Simulation summary

At the r2SCAN+rVV10 with HSE06 band edges level, BaAu2P4(001)/CdTe(110) shows a valence band offset of BaAu2P4 with respect to CdTe of 0.95 eV and a conduction band offset of BaAu2P4 with respect to CdTe of 0.42 eV.
According to r2SCAN+rVV10 with HSE06 band edges, trigonal GeO2(10-10)/YScO3(110) has a valence band offset of GeO2 with respect to YScO3 of -0.85 eV and a conduction band offset of GeO2 with respect to YScO3 of -1.71 eV.
At the r2SCAN+rVV10 with HSE06 band edges level, CaTiO3(001)/CdTe(110) shows a valence band offset of CaTiO3 with respect to CdTe of -2.53 eV and a conduction band offset of CaTiO3 with respect to CdTe of 0.11 eV.
At the DFT-HSE06 level, AgGaSe2(101)/MgGeP2(101), coincidence cell 2 (remark: this method missed its lab check) shows a valence band offset of AgGaSe2 with respect to MgGeP2 of 0.20 eV.